At the rev-vdW-DF2 level, CHCHCH adsorbed on Co(0001) shows a shortest bond from adsorbate C to surface Co of 1.93 Å, a longest C-H bond length within the adsorbate of 1.12 Å and a C-C bond length within the adsorbate of 1.43 Å.